Computed values

Crystal & Symmetry & System & Method & Remark & Result \\
\hline
cubic aluminum (Al) & Fm$\bar{3}$m, No. 225 & vacancy-assisted hafnium migration, Al-site substitutional–vacancy pair, vacancy also on the Al site & DFT-r2SCAN & this method missed its lab check on differences between solutes & diffusion activation energy at the equilibrium vacancy concentration 2.16 eV; diffusion activation energy at constant vacancy concentration 1.43 eV \\
hexagonal tantalum disilicide (TaSi$_{2}$) & P6$_{2}$22, No. 180 & vacancy-assisted beryllium migration, at a Si lattice site with a paired Si vacancy, rich limits bounded by the pure elements or by spontaneously forming vacancies, no competing compounds included & optB86b-vdW on r2SCAN geometries & the same calculation in r2SCAN missed its lab check; diffusion in real samples may be far faster & diffusion activation energy at the equilibrium vacancy concentration under Ta-rich conditions 2.22 eV; diffusion activation energy at the equilibrium vacancy concentration under Si-rich conditions 2.90 eV \\
Ni2Al3 & P-3m1 & K migration by the vacancy mechanism, on Ni's site, paired with a vacancy of Ni, rich limits set by the pure elements or spontaneous vacancies, ignoring other compounds & DFT-r2SCAN & this method missed its lab check; an upper bound; diffusion in real samples may be far faster & diffusion activation energy at the equilibrium vacancy concentration under Ni-rich conditions 2.76 eV; diffusion activation energy at the equilibrium vacancy concentration under Al-rich conditions 1.16 eV \\
cubic RuTi & Pm$\bar{3}$m, No. 221 & vacancy-assisted calcium migration, at a Ti lattice site with a paired Ti vacancy, rich limits bounded by the pure elements or by spontaneously forming vacancies, no competing compounds included & DFT-r2SCAN & this method missed its lab check; may not be converged with the cell's size; an upper bound; diffusion in real samples may be far faster & diffusion activation energy at the equilibrium vacancy concentration under Ru-rich conditions 4.74 eV; diffusion activation energy at the equilibrium vacancy concentration under Ti-rich conditions 6.43 eV \\
cubic trimolybdenum silicide (Mo$_{3}$Si) & Pm$\bar{3}$n, No. 223 & vacancy-assisted beryllium migration, at a Mo lattice site with a paired Mo vacancy, rich limits bounded by the pure elements or by spontaneously forming vacancies, no competing compounds included & RPBE on r2SCAN geometries & the same calculation in r2SCAN missed its lab check; an upper bound; diffusion in real samples may be far faster & diffusion activation energy at the equilibrium vacancy concentration under Mo-rich conditions 3.30 eV; diffusion activation energy at the equilibrium vacancy concentration under Si-rich conditions 2.89 eV \\
hexagonal niobium nitride (NbN) & P$\bar{6}$m2, No. 187 & vacancy-assisted gold migration, at a N lattice site with a paired N vacancy, rich limits bounded by the pure elements or by spontaneously forming vacancies, no competing compounds included & optB86b-vdW on r2SCAN geometries & the same calculation in r2SCAN missed its lab check; diffusion in real samples may be far faster & diffusion activation energy at the equilibrium vacancy concentration under Nb-rich conditions 4.35 eV; diffusion activation energy at the equilibrium vacancy concentration under N-rich conditions 7.03 eV \\
cubic hafnium nitride (HfN) & Fm$\bar{3}$m, No. 225 & vacancy-assisted antimony migration, at a Hf lattice site with a paired Hf vacancy, rich limits bounded by the pure elements or by spontaneously forming vacancies, no competing compounds included & DFT-r2SCAN & this method missed its lab check; diffusion in real samples may be far faster & diffusion activation energy at the equilibrium vacancy concentration under Hf-rich conditions 4.79 eV; diffusion activation energy at the equilibrium vacancy concentration under N-rich conditions 3.90 eV \\
cubic trinickel silicide (Ni$_{3}$Si) & Pm$\bar{3}$m, No. 221 & vacancy-assisted cadmium migration, at a Ni lattice site with a paired Ni vacancy, rich limits bounded by the pure elements or by spontaneously forming vacancies, no competing compounds included & optB86b-vdW on r2SCAN geometries & the same calculation in r2SCAN missed its lab check; an upper bound; diffusion in real samples may be far faster & diffusion activation energy at the equilibrium vacancy concentration under Ni-rich conditions 2.28 eV; diffusion activation energy at the equilibrium vacancy concentration under Si-rich conditions 1.67 eV \\
hexagonal niobium disilicide (NbSi$_{2}$) & P6$_{2}$22, No. 180 & vacancy-assisted nickel migration, at a Nb lattice site with a paired Nb vacancy, rich limits bounded by the pure elements or by spontaneously forming vacancies, no competing compounds included & RPBE on r2SCAN geometries & the same calculation in r2SCAN missed its lab check; an upper bound; diffusion in real samples may be far faster & diffusion activation energy at the equilibrium vacancy concentration under Nb-rich conditions 7.77 eV; diffusion activation energy at the equilibrium vacancy concentration under Si-rich conditions 6.19 eV \\
hexagonal vanadium nitride (VN) & P$\bar{6}$m2, No. 187 & vacancy-assisted iridium migration, at a V lattice site with a paired V vacancy, rich limits bounded by the pure elements or by spontaneously forming vacancies, no competing compounds included & PBEsol on r2SCAN geometries & the same calculation in r2SCAN missed its lab check; diffusion in real samples may be far faster & diffusion activation energy at the equilibrium vacancy concentration under V-rich conditions 7.19 eV; diffusion activation energy at the equilibrium vacancy concentration under N-rich conditions 4.43 eV \\
orthorhombic rhodium silicide (RhSi) & Pnma, No. 62 & vacancy-assisted lanthanum migration, at a Si lattice site with a paired Si vacancy, cell axes ordered b < a < c, rich limits bounded by the pure elements or by spontaneously forming vacancies, no competing compounds included & RPBE on r2SCAN geometries & the same calculation in r2SCAN missed its lab check; may not be converged with the cell's size; diffusion in real samples may be far faster & diffusion activation energy at the equilibrium vacancy concentration under Rh-rich conditions 1.33 eV; diffusion activation energy at the equilibrium vacancy concentration under Si-rich conditions 2.91 eV \\
tetragonal Ru$_{2}$Al$_{3}$ & I4/mmm, No. 139 & vacancy-assisted lithium migration, at a Ru lattice site with a paired Ru vacancy, rich limits bounded by the pure elements or by spontaneously forming vacancies, no competing compounds included & RPBE on r2SCAN geometries & the same calculation in r2SCAN missed its lab check; an upper bound; diffusion in real samples may be far faster & diffusion activation energy at the equilibrium vacancy concentration under Ru-rich conditions 4.99 eV; diffusion activation energy at the equilibrium vacancy concentration under Al-rich conditions 3.31 eV \\
orthorhombic iridium monosilicide (IrSi) & Pnma, No. 62 & iridium vacancy hopping, self-diffusion, lattice parameters b < a < c, rich limits from the elemental reference phases or the onset of spontaneous vacancy formation, neglecting other compounds & RPBE on r2SCAN geometries & the same calculation in r2SCAN missed its lab check; an upper bound; diffusion in real samples may be far faster & diffusion activation energy at the equilibrium vacancy concentration under Ir-rich conditions 4.30 eV; diffusion activation energy at the equilibrium vacancy concentration under Si-rich conditions 2.97 eV \\
TiSi2 & Cmcm & Pt migration by the vacancy mechanism, on Ti's site, paired with a vacancy of Ti, axes a < c < b, rich limits set by the pure elements or spontaneous vacancies, ignoring other compounds & RPBE on r2SCAN geometries & the same calculation in r2SCAN missed its lab check; diffusion in real samples may be far faster & diffusion activation energy at the equilibrium vacancy concentration under Ti-rich conditions 5.82 eV; diffusion activation energy at the equilibrium vacancy concentration under Si-rich conditions 4.44 eV \\
Mo3Al & Pm-3n & Ag migration by the vacancy mechanism, on Mo's site, paired with a vacancy of Mo, rich limits set by the pure elements or spontaneous vacancies, ignoring other compounds & optB86b-vdW on r2SCAN geometries & the same calculation in r2SCAN missed its lab check; an upper bound; diffusion in real samples may be far faster & diffusion activation energy at the equilibrium vacancy concentration under Mo-rich conditions 5.42 eV; diffusion activation energy at the equilibrium vacancy concentration under Al-rich conditions 5.12 eV \\
hexagonal tantalum nitride (TaN) & P$\bar{6}$2m, No. 189 & vacancy-assisted copper migration, at a Ta lattice site with a paired Ta vacancy, rich limits bounded by the pure elements or by spontaneously forming vacancies, no competing compounds included & DFT-r2SCAN & this method missed its lab check; may not be converged with the cell's size; diffusion in real samples may be far faster & diffusion activation energy at the equilibrium vacancy concentration under Ta-rich conditions 6.62 eV; diffusion activation energy at the equilibrium vacancy concentration under N-rich conditions 3.92 eV \\